Simulation summary

[r²SCAN] Al4SiC4 in Pnma: shear modulus = 135 GPa, Young's modulus = 324 GPa
[r2SCAN+rVV10] Li2Cu3Ge in R-3m: shear modulus = 44 GPa, Young's modulus = 112 GPa
[r²SCAN] NbIr in P4/mmm: shear modulus = 110 GPa, Young's modulus = 291 GPa; vs measured: Young's modulus 268 GPa (L1_0)
[r²SCAN] W2Si in I4/mcm: shear modulus = 145 GPa, Young's modulus = 375 GPa
[r2SCAN+rVV10] Al2In2Ba in I4/mmm: shear modulus = 34 GPa, Young's modulus = 83 GPa
[r2SCAN+rVV10] SrRb4Cl6 in R-3c: shear modulus = 9 GPa, Young's modulus = 24 GPa
[r²SCAN] MgBiLiO4 in Imma: shear modulus = 49 GPa, Young's modulus = 126 GPa
[r²SCAN] Zr3Al2N in P4132: shear modulus = 92 GPa, Young's modulus = 229 GPa
[r2SCAN+rVV10] ordered Hg0.25Zn0.75Te in I-42m: shear modulus = 22 GPa, Young's modulus = 57 GPa
[r2SCAN+rVV10] LaAsP4 in P2_1/m: shear modulus = 30 GPa, Young's modulus = 77 GPa
[r2SCAN+rVV10] mercury chromite (HgCr2O4) in Fd-3m: shear modulus = 49 GPa, Young's modulus = 135 GPa
[r²SCAN] Y5MgAl3 in P63/mcm: shear modulus = 38 GPa, Young's modulus = 92 GPa